First-principles data

LAK on r²SCAN geometries run on amorphous In-Ga oxide (In:Ga = 1:5), O vacancy holding one H (charge 0; as H on metal; the missing O was bonded to 3 Ga; nearest metals Ga at 2.1 Å, Ga at 2.3 Å, Ga at 2.5 Å, Ga at 3.2 Å and In at 3.4 Å) (remark: not checked against measurements; a learned potential made the glass; this form is never the stable one in HSE06) finished: In, Ga and H hyperfine-induced ESR width (SD of the full spectrum about its centre) = 111.2 mT, standard deviation of the full EPR spectrum due to In, Ga and H hyperfine splittings excluding the largest-contributing nucleus = 11.9 mT, spin participation ratio (as a fraction of a cell of about 180 atoms) = 0.031
HSE06 on r²SCAN geometries run on amorphous In-Ga-Zn oxide (In:Ga:Zn = 1:1:2), O vacancy with one H 3.4 Å away (charge 0; as H on metal; the missing O was bonded to 2 Ga and 1 Zn; the metals nearest to the vacant site are Ga at 1.3 Å, Ga at 2.0 Å, Zn at 2.6 Å, Zn at 3.1 Å and Zn at 3.4 Å) (remark: not checked against measurements; a learned potential made the glass; this form is never the stable one in HSE06) finished: In, Ga and H hyperfine-induced ESR width (SD of the full spectrum about its centre) = 47.5 mT, standard deviation of the full EPR spectrum due to In, Ga and H hyperfine splittings excluding the largest-contributing nucleus = 19.4 mT, spin participation ratio (as a fraction of a cell of about 160 atoms) = 0.046